Computed values

- NaSrHgCdGeBi in P21/m: DFT-r2SCAN heat of formation -0.5 eV/atom